Computed values

| crystal | system | method | remark | segregation-induced change in GB specific resistance [fΩ m²] | area-specific resistance [fΩ m²] | mean electron reflection probability [%] | Landauer conductance per unit area [×10¹⁵ S/m²] |
|---|---|---|---|---|---|---|---|
| H at the (10-11)[1-210] symmetric tilt grain boundary in hcp Ru | interstitial, 1.52 solute atoms per nm² | PBEsol + Landauer transport | the same calculation in r2SCAN missed its lab check on pure metals' clean boundaries | 0.012 | 0.295 | 32.3 | 1.093 |
| Ru at the Σ11 (113)[1-10] symmetric tilt grain boundary in fcc Cu | substituting for Cu, 4.72 solute atoms per nm² | PBEsol + Landauer transport | the same calculation in r2SCAN missed its lab check on pure metals' clean boundaries; the solute hardly binds there; the solute's site lies off the boundary plane; may not be converged | 0.543 | 0.608 | 40.9 | 0.6718 |
| O-decorated Σ9 (221)[1-10] symmetric tilt grain boundary in bcc Mo | interstitial, 3.36 solute atoms per nm² | r2SCAN + Landauer transport | this method missed its lab check on pure metals' clean boundaries; may not be converged | 0.208 | 1.10 | 56.9 | 0.5163 |